Simulation summary

Within r2SCAN meta-GGA, Mg$_{3}$SSe$_{2}$ [Immm, #71] (+2% (001) biaxial strain) is found to have an atomic volume of 20.0 Å3/atom.
MgHf4Zn [P4/mmm] was studied in PET-OMat-S (machine-learned potential), where its atomic volume equals 21.4 Å3/atom.
magnesium hafnium indium nitride (MgHf$_{4}$InN$_{2}$) [P$\bar{6}$m2, #187] was studied in GGA-PBEsol, where its atomic volume equals 16.7 Å3/atom.
Within PET-OMAD-S (machine-learned potential), scandium vanadium boride (ScVB$_{4}$) [P6/mmm, #191] is found to have an atomic volume of 8.6 Å3/atom.